Calculated properties

A vacancy on Ga's site in β-Ga2O3 (No. 12) (tetrahedral Ga site, -3 charge state, free-carrier scattering neglected, directionally averaged) was studied in r2SCAN + T-matrix and Boltzmann transport (remark: this method missed its lab check on dopants that give free carriers; the defect's scattering is probably a little low; the change in the bonds probably reaches beyond the atoms calculated; a lower structure may have been missed; this charge state may not be the stable one), where its lattice thermal conductivity at 300 K for a defect concentration of 1 × 10¹⁷ cm⁻³ equals 18.7 W/mK, its phonon thermal conductivity at 300 K and a defect density of 1 × 10¹⁸ cm⁻³ equals 18.6 W/mK, its lattice heat conductivity for 1 × 10¹⁹ defects per cubic centimeter at 300 K equals 17.9 W/mK, its kph (300 K, defect conc. 1e20 cm⁻³) equals 13.5 W/mK and its lattice thermal conductivity at 300 K for a defect concentration of 1 × 10²¹ cm⁻³ equals 6.34 W/mK. the gas-phase reaction Co(acac)3 + HF → CoF(acac)2 + Hacac (acac: acetylacetonato) was studied in transition-state theory on r2SCAN-D4//PBE0-D3(BJ) (remark: not checked against measurements; the saddle lies below the separated products; the functionals disagree widely; a ground state's spin is unsure; the products need a change of spin; the barrier from the reactants' complex may be much higher), where its log10 of the reaction frequency per molecule (s⁻¹) in 100 Pa of co-reactant at 200 °C equals -6.7, its log10 of the reaction frequency per molecule (s⁻¹) in 100 Pa of co-reactant at 300 °C equals -4.9 and its log10 of the reaction frequency per molecule (s⁻¹) in 100 Pa of co-reactant at 400 °C equals -3.6. Tricarbonyl(trimethylenemethane)ruthenium adsorbed on a full inhibitor layer of butylphosphonic acid (bound by BuPO3H2 → PC4H10O3* + ½ H2; 5.9 per nm²), less one molecule per cell, on bare Mo(110) (1.54 nm² cell) was studied in transition-state theory on optB88-vdW//r2SCAN+rVV10 (remark: not checked against measurements; the reference layer relaxed to a lower form; with estimated vibrations), where its base-10 logarithm of the rate constant for desorption of the intact molecule in s⁻¹ at 150 °C equals 12.4. Within r2SCAN-D4//ωB97X-D3(BJ), the gas-phase dissociative electron attachment e⁻ + 1-C4F8 → C2F5⁻ + C2F3 (parent molecule: octafluoro-1-butene) (remark: not checked against measurements) is found to have a thermochemical threshold Eth(0 K) of 2.61 eV. Within r2SCAN, L10 TiAl(111) with one adsorbed F atom per cell (111 Å² surface cell) (remark: not checked against measurements) is found to have a k∥-conserving fraction of electron reflection of 0.70 and an interband reflection fraction for electrons of 0.04. Within ωB97M-V/SMD//B3LYP-D4 with no outer waters, the [MoO2(O2)(H2O)2] species in an aqueous medium (roughly trigonal prismatic, singlet, ligand bound by 2 O; ligand, in any protonation state: peroxide) is found to have an E(HOMO) of -9.849 eV, an ε_LUMO (orbital may be diffuse) of 0.186 eV, a solvation free energy (continuum model) of -141.4 kJ mol⁻¹ and a dipole moment μ of 4.83 D. Within transition-state theory on rev-vdW-DF2//r2SCAN+rVV10, the reaction O-H* + SiMe3(NMe2) → O-SiMe3* + HNMe2 (SiMe3(NMe2) = (dimethylamino)trimethylsilane) on a-TiO2 with a surface OH coverage of 4.1 per nm² (A = 1.46 nm², P = 10 Pa) (remark: this method missed its lab check on sticking probabilities; one patch of a glass that a learned potential made) is found to have a log10(net TOF / s⁻¹) at 150 °C, without competing reactions of 4.1, a log10(net TOF / s⁻¹) at 250 °C, without competing reactions of 3.2, a log10(net TOF / s⁻¹) at 350 °C, without competing reactions of 2.3 and a log10(net TOF / s⁻¹) at 450 °C, without competing reactions of 1.7. InP (F-43m) with a substitutional germanium concentration of 1.2×10²¹ cm⁻³ (6.25% of the phosphorus sublattice) (periodic impurity array (q = 0), undoped r2SCAN+rVV10 latt. params., w/o SOC) was studied in TASK on r2SCAN geometries (remark: the same calculation in HSE06 missed its lab check), where its optical bandgap increase with EF lowered rigidly in the undoped host bands to give the same hole count equals 0.502 eV, its m_opt (pristine host, rigid-band model, equal hole density) equals 0.520 m0 and its bare plasma frequency ωp of the pristine host under rigid-band p-type doping to the same carrier density equals 1.80 eV. the gas-phase ion-pair formation e⁻ + SnF2Br → SnF2⁺ + Br⁻ + e⁻ was studied in ωB97M-V//ωB97X-D3(BJ) (remark: not checked against measurements), where its thermochemical threshold Eth(0 K) equals 8.82 eV. Within r2SCAN ΔSCF on r2SCAN+rVV10 geometries, an N atom (bonded to H and 2 Si) of intact adsorbed SiMe3(NHSiMe3) on clean RuAl(110) surface (1.00 nm⁻² coverage) (remark: not checked against measurements; at best metastable, as a reacted form is lower) is found to have a core-level N 1s binding-energy shift (relative to N bonded to H and 2 Si in gaseous SiMe3(NHSiMe3), after adding the adsorbate-free surface's work function) of -0.58 eV, an initial-state part of the N 1s shift (relative to N bonded to H and 2 Si in gaseous SiMe3(NHSiMe3), after adding the adsorbate-free surface's work function) of 1.06 eV and a final-state (screening) part of the N 1s shift (relative to N bonded to H and 2 Si in gaseous SiMe3(NHSiMe3), after adding the adsorbate-free surface's work function) of -1.64 eV. Within r2SCAN+rVV10//rev-vdW-DF2, the reaction Sc(cyclo[CCHCHCHCH])* → Sc* + cyclo[CCHCHCHCH]* on Al/Sc-terminated Al3Sc(111) precovered with 13.8 Al per nm² (1.16 nm² cell) (remark: the same calculation in rev-vdW-DF2 missed its lab check on clean surfaces' barriers; the surface itself rearranges; DFT didn't follow the whole path) is found to have an ETS − EIS, with the adsorbed reactant as initial state of 2.50 eV. the gas-phase ion-pair formation e⁻ + ZnCl2(PMe3) → ZnCl(PMe3)⁺ + Cl⁻ + e⁻ was studied in B2GP-PLYP-D3(BJ)//ωB97X-D3(BJ) (remark: not checked against measurements), where its thermochemical threshold Eth(0 K) equals 6.38 eV.